Calculated properties

## K6 O1 Po2 (space group P-3m1)
PET-MAD-S 1.6 (machine-learned potential) results
GH: 10.92 GPa
Hill-averaged Young's modulus: 26.96 GPa
second-order elastic constant C11: 35.33 GPa
second-order elastic constant C12: 6.61 GPa
second-order elastic constant C13: 10.10 GPa
second-order elastic constant C33: 28.09 GPa

## AlIn3S2Se4 (space group Cm)
PET-MAD-S 1.6 (machine-learned potential) results
GH: 10.63 GPa
Hill-averaged Young's modulus: 27.30 GPa
ν_VRH: 0.284
speed of sound (longitudinal, polycrystalline): 3.009 km s⁻¹
polycrystalline shear wave velocity: 1.652 km s⁻¹
elastic Debye temperature θD: 172.6 K

## scandium tantalate (space group I41md)
SevenNet-0 (machine-learned potential) results
GH: 81.35 GPa
Hill-averaged Young's modulus: 213.2 GPa
second-order elastic constant C11: 372.9 GPa
second-order elastic constant C12: 32.17 GPa
second-order elastic constant C13: 134.0 GPa
second-order elastic constant C33: 356.5 GPa

## MgY2Al7 (space group P-4m2)
PET-OMat-S (machine-learned potential) results
GH: 21.14 GPa
Hill-averaged Young's modulus: 57.09 GPa
second-order elastic constant C11: 81.96 GPa
second-order elastic constant C12: 49.05 GPa
second-order elastic constant C13: 52.76 GPa
second-order elastic constant C33: 103.4 GPa

## As1 Au1 K1 Rb1 (space group Ama2)
DFT-PBEsol results
GH: 9.27 GPa
Hill-averaged Young's modulus: 24.29 GPa
ν_VRH: 0.310
speed of sound (longitudinal, polycrystalline): 2.491 km s⁻¹
polycrystalline shear wave velocity: 1.308 km s⁻¹

## loellingite iron diarsenide
DFT-r2SCAN results
GH: 126.8 GPa
Hill-averaged Young's modulus: 297.6 GPa
ν_VRH: 0.173
speed of sound (longitudinal, polycrystalline): 6.499 km s⁻¹
polycrystalline shear wave velocity: 4.085 km s⁻¹

## GeSb4Se7 (space group P-3m1)
DFT (LDA) results
GH: 33.64 GPa
Hill-averaged Young's modulus: 82.86 GPa
second-order elastic constant C11: 109.9 GPa
second-order elastic constant C12: 28.17 GPa
second-order elastic constant C13: 32.77 GPa
second-order elastic constant C33: 66.40 GPa

## Br1 Cl4 I3 N4 (space group P-1)
PET-OMat-S+D3(BJ) (machine-learned potential) results
GH: 2.71 GPa
Hill-averaged Young's modulus: 6.89 GPa
max. Γ phonon freq. (computed cell): 2423 cm-1
energy relative to the composition-weighted average of NBrCl and NICl in their P-1 forms: 0.860 meV/atom
ν_VRH: 0.273

## KMg4As3 (space group R-3m)
PET-MAD-S 1.6 (machine-learned potential) results
GH: 26.00 GPa
Hill-averaged Young's modulus: 62.37 GPa
second-order elastic constant C11: 88.63 GPa
second-order elastic constant C12: 29.64 GPa
second-order elastic constant C13: 13.79 GPa
second-order elastic constant C33: 43.90 GPa

## Au1 K5 Sb2 (space group R-3m)
MACE-MPA-0+D3(BJ) (machine-learned potential) results
GH: 7.71 GPa
Hill-averaged Young's modulus: 20.45 GPa
second-order elastic constant C11: 38.07 GPa
second-order elastic constant C12: 17.33 GPa
second-order elastic constant C13: 6.38 GPa
second-order elastic constant C33: 41.50 GPa

## Co1 Ni7 (space group Fm-3m)
DFT-HSE06 results
remark: doubtful
GH: 88.52 GPa
Hill-averaged Young's modulus: 215.9 GPa
second-order elastic constant C11: 161.3 GPa
second-order elastic constant C12: 112.0 GPa
second-order elastic constant C44: 192.5 GPa
ν_VRH: 0.220

## Hg1 In1 N1 O1 (space group Pmc21)
MACE-MPA-0 (machine-learned potential) results
GH: 21.95 GPa
Hill-averaged Young's modulus: 60.54 GPa
ν_VRH: 0.379
speed of sound (longitudinal, polycrystalline): 3.690 km s⁻¹
polycrystalline shear wave velocity: 1.629 km s⁻¹
elastic Debye temperature θD: 211.5 K

## As1 Na1 S2 (space group Cc)
DFT-PBEsol results
GH: 9.94 GPa
Hill-averaged Young's modulus: 25.46 GPa
ν_VRH: 0.280
speed of sound (longitudinal, polycrystalline): 3.322 km s⁻¹
polycrystalline shear wave velocity: 1.835 km s⁻¹
elastic Debye temperature θD: 214.8 K

## Al4 Cu1 Ru1 (space group R-3m)
PET-MAD-S 1.6 (machine-learned potential) results
GH: 42.75 GPa
Hill-averaged Young's modulus: 113.9 GPa
second-order elastic constant C11: 174.3 GPa
second-order elastic constant C12: 89.58 GPa
second-order elastic constant C13: 78.10 GPa
second-order elastic constant C33: 180.7 GPa

## N4 Ta1 Ti2 Zr1 (space group I4/mmm)
MACE-MPA-0 (machine-learned potential) results
GH: 105.2 GPa
Hill-averaged Young's modulus: 278.6 GPa
second-order elastic constant C11: 504.6 GPa
second-order elastic constant C12: 140.3 GPa
second-order elastic constant C13: 134.1 GPa
second-order elastic constant C33: 542.0 GPa

## HfZr2Ga3Al6 (space group Fmmm)
MACE-MPA-0 (machine-learned potential) results
GH: 79.07 GPa
Hill-averaged Young's modulus: 188.0 GPa
max. Γ phonon freq. (computed cell): 291.9 cm-1
energy relative to the composition-weighted average of HfGaAl2 and ZrGaAl2 in their I4/mmm forms: -1.986 meV/atom
ν_VRH: 0.189
speed of sound (longitudinal, polycrystalline): 5.898 km s⁻¹